Calculated properties

According to rev-vdW-DF2, CH₃CH₂CH₂ on Co(0001) has a closest C(ads)–Co(surf) contact of 2.14 Å, a closest H(ads)–Co(surf) contact of 1.83 Å, a max. C-C bond length (adsorbate) of 1.53 Å and an internal C-H bond length of the adsorbate of 1.16 Å. According to rev-vdW-DF2, cyclo[C(CHCH)CHCHCHCH]* on Al/Co-terminated CoAl(110) has a closest C(ads)–Co(surf) contact of 1.96 Å, a closest C(ads)–Al(surf) contact of 2.25 Å and a max. C-C bond length (adsorbate) of 1.48 Å.